* reaction 1/2 [Cu(Me-amd)]2(g) + 1/2 AlI3(g) → Cu(s) + 1/2 AlI(g) + CH3CHNCH3(g) + HCN(g) + HI(g), Me-amd: N,N'-dimethylacetamidinate: CCSD(T) with measured sublimation enthalpies ΔrH(298 K) 3.03 eV
* amorphous GeSe, reaction Ge-Ge + NH3 → Ge-NH2 + H-Ge of one molecule with one Ge-Ge bond, mean over 3 typical bonds: r2SCAN on r2SCAN+rVV10 geometries (remark: barely checked against measurements; a learned potential made the glass; probably about 0.2 eV too low, to judge by coupled cluster on molecules; many such bonds gave no path; at some sites the attacked bond doesn't fully break; at some sites it includes a lasting rearrangement of the glass) ETS (vs. free gas + empty glass) 2.48 eV
* substitutional Pd on the Ta site in amorphous TaB2, average over sites: RPBE on r2SCAN geometries (remark: not checked against measurements; a learned potential made the glass; only 2 sites gave a value; sites were chosen for an easy hop of the host's atom) E_bind to an adjacent Ta vacancy (> 0 for attraction) 0.10 eV, activation energy offset from tantalum self-diffusion by vacancy hopping (migration energy difference minus vacancy binding energy) -1.82 eV
* Pt(111)/wz-AlN(0001)/Pt(111) heterostructure under short-circuit conditions, 8 cation planes thick, fcc Pt strained to fit the film, abrupt single-domain model, with 1 N added for each outermost cation at its top interface, polarized away from the top interface, planes counted from the interface that the polarization points away from: r2SCAN+rVV10 (remark: not checked against measurements; an electrode reconstructed) DOS at the Fermi level in cation layer 1 0.00036 per eV per cation, DOS at the Fermi level in cation layer 2 0.00016 per eV per cation, DOS at the Fermi level in cation layer 3 1.8e-05 per eV per cation, DOS at the Fermi level in cation layer 4 2.3e-05 per eV per cation, DOS at the Fermi level in cation layer 5 0.00010 per eV per cation, DOS at the Fermi level in cation layer 6 0.00056 per eV per cation
* TiRuP in P-62m, hexagonal: RPBE (remark: not checked against measurements; the lattice has imaginary phonons at 295 K in one or more functionals) Sharvin conductance per unit area through the (0001) plane 0.778 ×10¹⁵ S/m², Sharvin conductance per unit area through the (10-10) plane 0.315 ×10¹⁵ S/m², Sharvin conductance per unit area through the (11-20) plane 0.316 ×10¹⁵ S/m², Sharvin conductance per unit area through the (10-11) plane 0.678 ×10¹⁵ S/m², mean ballistic G/A, averaged over all planes 0.511 ×10¹⁵ S/m²
* w-aluminum nitride, O-Mg pair (O_{N}–Mg_{Al}), charge +1, spin 1/2, about Cs symmetry, nucleus: Al with 4 N at 1.87 to 1.91 Å, 1.91 Å from the atom with the most spin, mean of 2 alike: HSE06 (remark: the isotropic part lacks core polarization) principal ²⁷Al hyperfine coupling of smallest magnitude -23.8 MHz, intermediate-magnitude principal value of the ²⁷Al hyperfine tensor -26.2 MHz, ²⁷Al principal hyperfine constant Aii (largest in magnitude) -27.1 MHz
* an extra Ti atom in amorphous HfSiO4, charge +2, Fermi level at mid-gap, mean over cells' lowest sites: r2SCAN+rVV10 on r2SCAN geometries (remark: not checked against measurements; a learned potential made the glass) solution energy with bulk titanium as the reference state -1.84 eV, insertion energy relative to an isolated Ti atom -6.71 eV
* the reaction Ta(NH3)Cp(CO)4* → TaCp(CO)4* + NH3* on N-terminated ε-TaN(10-11): r2SCAN+rVV10//rev-vdW-DF2 (remark: the same calculation in rev-vdW-DF2 missed its lab check) energy barrier for the surface reaction from the adsorbed initial state 0.81 eV
* interstitial In near the a-HfO2/a-InGaZn4O7 interface, 4.4 Å into the amorphous InGaZn4O7 from interface 1, bonded to 5 O at charge +3, Fermi level at the VBM of amorphous InGaZn4O7, against tetragonal In: r2SCAN (remark: one site in one model; includes a wider rearrangement of the stack; the defect moves or rebonds away from this site; not converged with the cell's size; not checked against measurements) formation energy (q = +3) -3.65 eV
* Pd2Si (palladium silicide) in P-62m, hexagonal, Fe diffusing by the vacancy mechanism, substitutional on the Pd site, paired with V_Pd: r2SCAN (remark: not checked against measurements) binding energy of the solute–vacancy pair (positive values mean binding) 0.03 eV
* W(110)/a-Al2O3/W(110) stack with 6.2 extra O atoms per nm², Al atom (bonded to 4 O at 1.75 to 1.91 Å and 1 F at 1.81 Å; bonded to the added F; 3.0 Å into the amorphous Al2O3 from the electrode's outer plane) at F on O's site (1.8 Å into the amorphous Al2O3 from the electrode's outer plane) in a stack: r2SCAN ΔSCF (remark: atoms' shifts narrowly missed their lab check; one small model of the interface; the stack has a lower, rebuilt form; includes a wider rearrangement of the stack; atoms move off their sites; the shift's zero is unsure by a few tenths of an eV; the frozen core made Al's shifts 12% off in test molecules) Al 2p core-level shift relative to the mean binding energy 3 to 5.5 Å from the metal in defect-free amorphous Al2O3 -0.47 eV
* reaction of H3PO4 with GaF2(H2O)–NHGa(OH)2(H2O) (model compound for GaN) that cleaves the Ga–N linkage in aqueous solution, 3 additional explicit water molecules, 1 M etchant, pathway in which the metal first binds the incoming group: ωB97M-V/C-PCM//B3LYP-D4 (remark: this method missed its lab check; the change with temperature is unreliable; the metal has fewer neighbors than in many solids, so may react far more easily than its film; the metal may hold too few waters; ωB97M-V's barriers on metals are below measured ones; forms with a further bridge, which can be much lower, were left out) log10 of the pseudo-first-order Eyring rate constant per bond in s⁻¹ at 80 °C and 1 mol/L etchant 0.5, log10 of the pseudo-first-order Eyring rate constant per bond in s⁻¹ at 160 °C and 1 mol/L etchant 2.8
* gaseous BBr3(thf), name: tribromo(tetrahydrofuran)boron: binary-encounter-Bethe (BEB) theory on Hartree-Fock orbitals with an ωB97M-V threshold (remark: this method missed its lab check) maximum of the total ionization cross section σ_ion(E) for electron collisions 24.3 Å²
* polar orthorhombic (Pca21) HfO2 with Y on 6.25% of the cation sites, Gd on 6.25% of the cation sites and compensating vacancies on 3.12% of the O sites, stress-free, one quasi-random Hf28Y2Gd2O62 cell: HSE06 on r2SCAN+rVV10 geometries (remark: not checked against measurements; 4f levels left out) computed E_gap (counting any defect levels) 5.3 eV
* amorphous Al2O3 with 7.2 OH groups/nm², surface O atom (bonded to H and Al, and to In of the adsorbate; 0.5 Å below the adsorbate-free surface's top heavy atom) beside the adsorbed product of the step O-H* + InMe3 → O-InMe2* + CH4, coverage = 0.90/nm2: HSE06 ΔSCF on r2SCAN+rVV10 geometries (remark: its lab check passed, but had no case like this; one small patch, and a learned potential made the glass; the surface is metastable, as it has a lower form; the product may have lower forms) BE(O 1s) relative to E_vac of the surface prior to adsorption (single-line experimental calibration) 537.24 eV, O 1s BE shift from the substrate signal 1.25 eV
* elementary step Ti(CH3)Cl3* → TiCl3* + CH3* on the Si-terminated C54-TiSi2(111) slab bearing 17.6 Ti per nm², supercell area of 1.36 nm²: rev-vdW-DF2 r(Ti···C) of the scissile bond in the transition structure 3.40 Å, ν_imag of the transition state (magnitude, slab frozen) 156 1/cm, net Bader charge of the adsorbate at the transition state -2.29 e, ΔZPE‡ (forward) -0.04 eV
* CuCl2(001) slab, reaction Cu* + SMe2(g) → Cu(SMe2)* at a top Cu atom (originally bonded to 4 Cl), 1.67 nm² supercell: HSE06-D3(BJ)//r2SCAN+rVV10 (remark: not checked against measurements; a lower magnetic state may exist; a state may be metastable; its electronic state is in doubt) ΔE_rxn for the ligand-uptake step -0.17 eV
* ring species CH(SiI)CHCHCHCH adsorbed on HfSi(210) with Si as the outermost layer (b axis shortest, a axis longest): rev-vdW-DF2 (remark: some starts fell apart, so it may be short-lived) net Bader charge of the adsorbate -0.62 e, adsorbate-induced work function change, one adsorbate per 1.07 nm² -0.20 eV, highest adsorbate normal-mode frequency (harmonic approximation) 3136 1/cm
* a-La2O3/a-SiO2 interface with a nearby oxygen vacancy, 1.2 Å into the amorphous SiO2 from interface 1, total charge 0, reaction: Si-Si + H2O → Si-OH + H-Si: r2SCAN + transition-state theory with a kT/h prefactor (remark: one path at one site in one model; a route with other bond changes is lower; not checked against measurements) log10 kr (s⁻¹, ZPE-corrected, T = 125 °C) -25.5, log10 kr (s⁻¹, ZPE-corrected, T = 400 °C) -9.6
* Ga-on-Al substitution close to the Al2O3/In0.5Ga0.5As(001) interface, In0.5Ga0.5As cation-terminated, 6.0 Å into the amorphous Al2O3 from interface 2, the lower cation-terminated (001) face of In0.5Ga0.5As against Al2O3, at a site bonded to 5 O: TASK (remark: one site in one model; shallow levels aren't counted) charge state stable throughout the band gap of In0.5Ga0.5As 0.00 e
* reaction Co(iPr-amd)* → Co(CH3CH(CH3)NC(CH2)NCH(CH3)CH3)* + H* on Co/Si-terminated CoSi2(110), iPr-amd: N,N'-diisopropylacetamidinate: r2SCAN+rVV10//rev-vdW-DF2 (remark: the same calculation in rev-vdW-DF2 missed its lab check; a much lower path may exist) energy barrier for the surface reaction from the adsorbed initial state 1.68 eV
* SiH2I2* → SiH2I* + I* on Br-precovered, Si-terminated TaSi2(10-12) (7.9 Br/nm²), supercell area of 1.53 nm²: RPBE//rev-vdW-DF2 (remark: the layer has a lower arrangement that the search missed; the surface itself rearranges; the layer rearranges into a higher form than its reference, and a lower one may exist; may include a further rebuilding of the surface; only an estimate, as no saddle converged; it binds differently on the clean surface) coverage-induced shift of the transition-state energy from its clean-surface value, both relative to the gas phase 3.96 eV
* ordered In0.125Al0.875N in Cm, monoclinic, B incorporated on the In sublattice, chemically ordered alloy: HSE06 closest boron–nitrogen distance, charge state +1 1.53 Å, Δr(B) from the lattice site, q = +1 0.51 Å
* InAs (space group F-43m) doped with 5.6×10²⁰ cm⁻³ Sb occupying 3.12% of the As sublattice, neutral dopants in a periodic supercell, lattice constants fixed at the undoped r2SCAN+rVV10 values, without SOC: HSE06 on r2SCAN geometries (remark: not checked against measurements) rms electron–impurity matrix element times supercell volume at momentum transfer 0.90 Å⁻¹, 1.27 eV from the band edge 62 eV Å³